First-principles data

Calculations on the H2S/β-Si3N4(0001) adsorption system, bare surface (coverage 0.67 per nm², reacted: split into SH (on Si) and H (on N), 1 S-H bond opened) with ωB97M-V//r²SCAN+rVV10 (remark: not checked against measurements; the surface is metastable, as it has a lower form; other products may be lower) yield a reactive adsorption energy from the gas (negative if exothermic) of -3.30 eV.
With r²SCAN+rVV10, we obtain for SiH4(ads) on bare monoclinic-phase WO3(001) (coverage 0.92 per nm², reacted: split into SiH3 (on O) and H (on O), 1 Si-H bond opened) (remark: not checked against measurements; electrons probably enter the slab's conduction band, so it's sensitive to the cell and method; other products may be lower) a reactive adsorption energy from the gas (negative if exothermic) of -1.74 eV.